Simulation summary

At the DFT-HSE06 level, V₃MoO₆ (R3, No. 146) (remark: doubtful) shows a net spin moment of 0.30 μ_B/atom. At the HSE06+SOC level, InMnGaF₆ (P312, No. 149) shows a net spin moment of 0.56 μ_B/atom.